{"formula": "amorphous indium gallium zinc oxide with an atomic ratio of In:Ga:Zn = 5:1:3", "case": "In atom (bonded to 5 O at 2.06 to 2.49 Å), defect-free, quenched sample 6", "xc": "r²SCAN", "remark": "such values missed their lab check, which had only other elements; a learned potential made the glass", "C_Q(¹¹⁵In) [MHz]": -148, "quadrupolar asymmetry parameter η_Q": 0.87}
{"formula": "tetragonal (P42/nmc) Hf0.5Zr0.5O2 with Li on 6.25% of the cation sites and compensating vacancies on 4.69% of the O sites", "case": "stress-free, one quasi-random Hf15Zr15Li2O61 cell", "xc": "GGA-PBEsol", "remark": "not checked against measurements; the tetragonal cell is distorted, and is tetragonal only on average; nearer to cubic than to tetragonal", "shortest lattice parameter of the pseudocubic cell [Å]": 5.080, "second-longest pseudocubic lattice parameter [Å]": 5.102, "longest pseudocubic lattice parameter [Å]": 5.120}
{"formula": "Pd on W's site in amorphous W36Si14N50", "case": "mean over sites", "xc": "RPBE on r²SCAN geometries", "remark": "not checked against measurements; a learned potential made the glass; only 1 site gave a value; sites were chosen for an easy hop of the host's atom", "E_b(solute–V_W), neighbouring pair, positive for attraction [eV]": 0.73}
{"formula": "amorphous indium gallium zinc oxide with an atomic ratio of In:Ga:Zn = 2:3:1", "case": "Ga atom (bonded to 4 O; 3.86 Å from the defect) at an O vacancy holding one H (charge -1; as H on metal; the missing O was bonded to 1 In and 2 Ga; nearest metals In at 1.8 Å, Ga at 1.8 Å, Ga at 2.4 Å, Zn at 2.8 Å and In at 2.9 Å)", "xc": "HSE06 on r²SCAN geometries", "remark": "such values missed their lab check; a learned potential made the glass; metals trap two of the electrons, and in HSE06 such forms are almost never as stable as charge +1", "⁷¹Ga C_Q [MHz]": 13.5}
{"formula": "alpha-Al2O3", "sg": "R-3c", "case": "Ge on Al's site next to Ge on Al's site, charge +1, spin 1/2, about C3 symmetry, nucleus: O with 4 Al at 1.85 to 1.98 Å, 4.14 Å from the atom with the most spin, mean of 3 alike", "xc": "r²SCAN on HSE06 geometries", "remark": "this charge is never the stable one; in a test radical the isotropic part was over 25% off the all-electron value", "¹⁷O A_iso [MHz]": -4.80, "electron–nuclear dipolar coupling constant T for ¹⁷O (A∥ = A_iso + 2T) [MHz]": -0.76}
{"formula": "reaction of adsorbed Al(CH3)3 with adsorbed MoF6 to form adsorbed Al(CH3)3F and MoF5 on Mo(111)", "xc": "optB88-vdW//rev-vdW-DF2", "remark": "the same calculation in rev-vdW-DF2 missed its lab check; the path may rise further; a lower minimum lies just before the saddle; only an estimate, as no saddle converged; further bonds break past the saddle", "activation barrier from reactants adsorbed at infinite separation [eV]": 0.11}
{"formula": "adsorbate-free Re(0001) surface", "case": "ordered monolayer of the thiol C8H18S (R-SH → RS* + ½ H2, R = octyl), 4.36 molecules per nm², 2 per cell", "xc": "BEEF-vdW on rev-vdW-DF2 geometries", "remark": "this kind of calculation missed its lab check; such changes were mostly too negative", "Φ_coated − Φ_uncoated [eV]": -1.77}
{"formula": "near-interface V_P at the Al2O3/InP(001) interface, In-terminated", "case": "2.0 Å into the InP from interface 1, the upper cation-terminated (001) face of InP against Al2O3, at a site bonded to 4 In", "xc": "HSE", "remark": "one site in one model; includes a wider rearrangement of the stack; not converged with the cell's size; a charge may be bound only by the small cell; this method missed its lab check; includes rebonding", "vertical CTL from q = 0 to q = -1 with respect to the InP VBM [eV]": 1.79, "relaxation energy after the vertical transition from charge 0 to -1 [eV]": 0.53, "vertical CTL from q = -1 to q = 0 with respect to the InP VBM [eV]": 0.35, "relaxation energy after the vertical transition from charge -1 to 0 [eV]": 0.91, "ΔQ = (Σ m_i ΔR_i²)^½ between charge states 0 and -1 [amu^½ Å]": 12.9}
{"formula": "clean Si(100)-p(2×2) with buckled dimers", "case": "one impact of a neutral 50 eV Xe atom, incident along the normal, on a line that passes 1.79 Å from Si at the top and 0.84 Å from Si 1.4 Å below the top, slab at 0 K", "xc": "r²SCAN molecular dynamics", "remark": "one trajectory, not a mean", "final kinetic energy E_k of the atoms left behind after a 1051 fs simulation [eV]": 6.02, "ΔE_pot at end of run (1051 fs) [eV]": 13.35, "time-integrated power lost through damping to the surrounding solid at the end of the 1051 fs trajectory [eV]": 30.75}
{"formula": "a-HfO2 on a-In3GaZn2O8", "case": "O atom (bonded to 1 H at 0.98 Å, 1 Zn at 1.99 Å and 1 Hf at 2.12 Å; bonded to the added H; 0.1 Å into the amorphous HfO2 from the interface) at an O vacancy with added 2 H (charge +4; at the interface) in a stack", "xc": "PBEsol ΔSCF on HSE06 geometries", "remark": "atoms' shifts narrowly missed their lab check; one small model of the interface; includes a wider rearrangement of the stack; the passivant doesn't stay bonded at the defect", "O 1s binding energy shift with respect to the same atom without the defect [eV]": 2.01, "initial-state part of the defect-induced O 1s BE shift (same atom, with vs. without the defect) [eV]": 1.40, "final-state component of the O 1s CLS vs. the same atom in the defect-free cell [eV]": 0.61}
{"formula": "amorphous indium gallium zinc oxide with an atomic ratio of In:Ga:Zn = 1:1:4", "case": "O atom (bonded to 1 Ga and 2 Zn; to 1 Ga and 3 Zn without the defect; 1.60 Å from the defect) at an O vacancy (charge +2; the missing O was bonded to 2 In and 2 Zn; nearest metals Zn at 2.2 Å, Zn at 2.2 Å, Ga at 2.7 Å, In at 2.8 Å and In at 2.9 Å)", "xc": "r²SCAN", "remark": "such values missed their lab check; a learned potential made the glass", "electric quadrupole coupling constant C_Q of the O-17 nucleus [MHz]": 4.84, "quadrupolar asymmetry parameter η_Q": 0.23}
{"formula": "4H-polytype SiC(0001) with every topmost Si atom bearing one OH", "case": "ordered monolayer of the aminosilane C10H12F5NSi (O-H* + R-SiMe2(NMe2) → O-SiMe2R* + HNMe2, R = pentafluorophenyl), 3.05 molecules per nm², 2 per cell", "xc": "rev-vdW-DF2", "remark": "this kind of calculation missed its lab check; on the hexagonally stacked one of this polytype's two terraces; such changes were mostly too negative; the uncoated slab has two close forms, which differ in work function", "ΔWF upon coating (vacuum-level offset, band bending not included) [eV]": 1.02}
{"formula": "bare TiN (100) substrate", "case": "surface Ti atom (bonded to 5 N and H, and to Si of the adsorbate; 0.1 Å below the adsorbate-free surface's top heavy atom) beside the adsorbed product of the step Si2H6 → SiH3* + SiH3*, coverage 0.86 per nm²", "xc": "r²SCAN ΔSCF on r²SCAN+rVV10 geometries", "remark": "its lab check passed, but had no case like this; its calibration, in a metal, may not carry over; the product may have lower forms", "Ti 2p3/2 core-level binding energy (CLBE, Fermi-level reference, aligned to one measured peak) [eV]": 454.83}
{"formula": "ZrSSe-GaSe heterobilayer in AbbA BcA stacking with ZrSSe uppermost, its S atoms at the interface, Zr in the middle and Se outermost", "case": "sites lettered from the bottom, anions in capitals, strained to a common lattice", "xc": "DFT-LDA", "remark": "not checked against measurements", "vacuum-aligned VBM (upper-side vacuum) [eV]": -6.023, "vacuum-aligned CBM (top-side vacuum reference) [eV]": -5.476}
{"formula": "zincblende BN", "case": "C_B-Mg_B pair, in its lowest form at each charge", "xc": "HSE", "remark": "a charge isn't stable at this strain; not checked against measurements", "change in defect formation energy at +2% biaxial strain in the (001) plane, most favorable orientation, charge state +1, Fermi level at the VBM [meV]": -584}
{"formula": "cubic Y2O3", "sg": "Ia-3", "case": "Ni on Y's site, on the Y site with 6 O neighbours at a mean 2.28 Å, net spin 2 μB at charge -1 and 1 μB at charge -2, in a metastable form at charge -2", "xc": "HSE", "remark": "a real capture probably passes through an excited state; one vibration describes it poorly; the host also self-traps holes; from an extrapolated curve; such barriers missed their lab check, and real ones can be far lower", "hole capture barrier E_b (classical, CCD, initial charge state q = -2) [eV]": 2.16, "activation barrier for capture of a hole at charge -2, Marcus model [eV]": 1.22}
{"formula": "near-interface arsenic dangling bond (backed by two gallium atoms and one aluminum atom) in a stack of Al2O3 on arsenic-terminated GaAs(001)", "case": "1.0 Å into the GaAs from interface 2, the lower As-terminated (001) face of GaAs against Al2O3, total charge 0, reaction: As-H + H′2 → As-H′ + HH′", "xc": "HISS", "remark": "one path at one site in one model; not checked against measurements", "reactant-state energy measured from the neutral passivated site and a gas-phase H2 molecule at infinite separation [eV]": 0.30, "energy of the reaction end point, taking the isolated charge-neutral passivated site plus H2(g) as zero [eV]": 0.11}
{"formula": "amorphous In-Ga oxide (In:Ga = 1:1)", "case": "O atom (bonded to 2 In and 1 Ga; 3.61 Å from the defect) at interstitial H (charge +1; as a hydroxyl; nearest metals In at 2.5 Å, In at 2.6 Å, In at 2.7 Å, Ga at 2.8 Å and Ga at 2.8 Å)", "xc": "r²SCAN", "remark": "not checked against measurements; a learned potential made the glass; includes a lasting rearrangement of the glass; without the cell's charged background, about 0.2 eV higher per unit of positive charge; with the core hole its sign may differ", "initial-state O 1s binding energy relative to the average for oxygen in the defect-free film [eV]": -0.01, "initial-state oxygen 1s core-electron binding energy minus that of the same atom without the defect [eV]": 0.17}
{"formula": "amorphous indium gallium zinc oxide with an atomic ratio of In:Ga:Zn = 3:1:2", "case": "O atom (bonded to 2 In and 1 Ga; 2.58 Å from the defect) at an O vacancy with one H 4.4 Å away (charge -1; as H on metal; the missing O was bonded to 3 In; the metals nearest to the vacant site are In at 1.5 Å, In at 2.2 Å, Ga at 2.5 Å, In at 2.7 Å and In at 3.5 Å)", "xc": "r²SCAN", "remark": "not checked against measurements; a learned potential made the glass; it may ionize in a larger cell; metals trap two of the electrons, and in HSE06 such forms are almost never as stable as charge +1; includes a lasting rearrangement of the glass; without the cell's charged background, about 0.2 eV higher per unit of positive charge; with the core hole its sign may differ", "initial-state O 1s binding energy relative to the average for oxygen in the defect-free film [eV]": -0.10, "initial-state oxygen 1s core-electron binding energy minus that of the same atom without the defect [eV]": 0.20}
{"formula": "polar orthorhombic (Pca21) HfO2 with Y on 12.5% of the cation sites and compensating vacancies on 3.12% of the O sites, with the dopants filling adjacent cation planes in turn, normal to the polar phase's b axis", "case": "stress-free, Hf28Y4O62 cell", "xc": "DFT-LDA", "remark": "not checked against measurements", "direction-averaged optical permittivity": 5.01}
{"formula": "gaseous SiOFBr", "case": "name: bromofluorooxosilicon", "xc": "G0W0@ωB97X-D3(BJ)//ωB97X-D3(BJ)", "negative of the energy of occupied level 1 relative to vacuum, counted from the highest, degenerate levels grouped [eV]": 11.6, "negative of the energy of occupied level 2 relative to vacuum, counted from the highest, degenerate levels grouped [eV]": 12.0, "negative of the energy of occupied level 3 relative to vacuum, counted from the highest, degenerate levels grouped [eV]": 12.7, "negative of the energy of occupied level 4 relative to vacuum, counted from the highest, degenerate levels grouped [eV]": 13.0, "negative of the energy of occupied level 5 relative to vacuum, counted from the highest, degenerate levels grouped [eV]": 13.4, "negative of the energy of occupied level 6 relative to vacuum, counted from the highest, degenerate levels grouped [eV]": 15.7}
{"formula": "MoCl5 adsorbate on a clean wurtzite ZnO(10-10) slab", "case": "coverage 0.75 per nm², intact", "xc": "rev-vdW-DF2//r²SCAN+rVV10", "remark": "not checked against measurements; a bond of the surface opens", "E_slab+ads − E_slab − E_ads,free [eV]": -3.19}
{"formula": "t-phase HfO2 (space group P42/nmc) with 3.12 cation% Ba and 3.12 cation% Mo", "case": "stress-free, one quasi-random Hf30BaMoO64 cell", "xc": "HSE", "remark": "not checked against measurements; the tetragonal cell is distorted, and is tetragonal only on average", "direction-averaged optical permittivity": 4.45}
{"formula": "wurtzite GaN", "sg": "P63mc", "case": "B_Ga-Be_i pair, charge +1, spin 1/2, about Cs symmetry, nucleus: Ga with 4 N at 1.91 to 2.11 Å and 1 Be at 2.54 Å, 3.45 Å from the atom with the most spin, mean of 2 alike", "xc": "PBEsol on HSE06 geometries", "remark": "this charge is never the stable one; the isotropic part lacks core polarization", "isotropic hyperfine parameter a(⁶⁹Ga) [MHz]": 43.9, "⁶⁹Ga anisotropic hyperfine parameter b (A∥ = a + 2b) [MHz]": 1.87}